Simulation summary

CoBO3 [No. 167] / r2SCAN+U / ratio of bulk to shear moduli (K/G): 1.49 / v_l: 9.57 km s⁻¹ / transverse sound velocity: 5.70 km s⁻¹ / v_m: 6.31 km s⁻¹ / θ_D: 945 K / lower limit of lattice thermal conductivity: 3.0 W m⁻¹ K⁻¹
Mg2RuGa [P63/mmc] / r²SCAN (remark: metallic, and in good metals electrons carry most of the heat) / ratio of bulk to shear moduli (K/G): 2.32 / v_l: 5.26 km s⁻¹ / transverse sound velocity: 2.76 km s⁻¹ / v_m: 3.08 km s⁻¹ / θ_D: 353 K / lower limit of lattice thermal conductivity: 0.89 W m⁻¹ K⁻¹
Sc2RuAuC [P4/mmm] / r²SCAN (remark: metallic, and in good metals electrons carry most of the heat) / ratio of bulk to shear moduli (K/G): 2.11 / v_l: 5.38 km s⁻¹ / transverse sound velocity: 2.90 km s⁻¹ / v_m: 3.24 km s⁻¹ / θ_D: 383 K / lower limit of lattice thermal conductivity: 0.98 W m⁻¹ K⁻¹
C14H18N2O [No. 2] / r2SCAN+rVV10 / ratio of bulk to shear moduli (K/G): 2.33 / v_l: 3.74 km s⁻¹ / transverse sound velocity: 1.95 km s⁻¹ / v_m: 2.19 km s⁻¹ / θ_D: 321 K / lower limit of lattice thermal conductivity: 1.0 W m⁻¹ K⁻¹
BiSc3(BO3)4 [No. 155] / r²SCAN / ratio of bulk to shear moduli (K/G): 2.89 / v_l: 7.36 km s⁻¹ / transverse sound velocity: 3.58 km s⁻¹ / v_m: 4.03 km s⁻¹ / θ_D: 539 K / lower limit of lattice thermal conductivity: 1.6 W m⁻¹ K⁻¹
MnSc3O7 [P21] / r2SCAN+U / ratio of bulk to shear moduli (K/G): 1.93 / v_l: 8.55 km s⁻¹ / transverse sound velocity: 4.73 km s⁻¹ / v_m: 5.27 km s⁻¹ / θ_D: 714 K / lower limit of lattice thermal conductivity: 2.1 W m⁻¹ K⁻¹
Ti4NbCo [No. 123] / r²SCAN (remark: metallic, and in good metals electrons carry most of the heat) / ratio of bulk to shear moduli (K/G): 3.18 / v_l: 5.66 km s⁻¹ / transverse sound velocity: 2.67 km s⁻¹ / v_m: 3.00 km s⁻¹ / θ_D: 354 K / lower limit of lattice thermal conductivity: 0.96 W m⁻¹ K⁻¹
Ca3La2Si4 [No. 14] / r²SCAN / ratio of bulk to shear moduli (K/G): 1.37 / v_l: 5.44 km s⁻¹ / transverse sound velocity: 3.31 km s⁻¹ / v_m: 3.66 km s⁻¹ / θ_D: 367 K / lower limit of lattice thermal conductivity: 0.76 W m⁻¹ K⁻¹
CuNi2Se4 [No. 65] / r²SCAN (remark: metallic, and in good metals electrons carry most of the heat) / ratio of bulk to shear moduli (K/G): 2.64 / v_l: 4.43 km s⁻¹ / transverse sound velocity: 2.22 km s⁻¹ / v_m: 2.49 km s⁻¹ / θ_D: 282 K / lower limit of lattice thermal conductivity: 0.71 W m⁻¹ K⁻¹
Cu2ZnO4 [No. 88] / r²SCAN / ratio of bulk to shear moduli (K/G): 3.41 / v_l: 6.19 km s⁻¹ / transverse sound velocity: 2.84 km s⁻¹ / v_m: 3.20 km s⁻¹ / θ_D: 440 K / lower limit of lattice thermal conductivity: 1.4 W m⁻¹ K⁻¹
Co2O3 [No. 61] / r2SCAN+U / ratio of bulk to shear moduli (K/G): 1.57 / v_l: 8.84 km s⁻¹ / transverse sound velocity: 5.19 km s⁻¹ / v_m: 5.75 km s⁻¹ / θ_D: 844 K / lower limit of lattice thermal conductivity: 2.6 W m⁻¹ K⁻¹
Sc2AuZn [P4/mmm] / r²SCAN (remark: metallic, and in good metals electrons carry most of the heat) / ratio of bulk to shear moduli (K/G): 1.87 / v_l: 4.71 km s⁻¹ / transverse sound velocity: 2.63 km s⁻¹ / v_m: 2.93 km s⁻¹ / θ_D: 328 K / lower limit of lattice thermal conductivity: 0.78 W m⁻¹ K⁻¹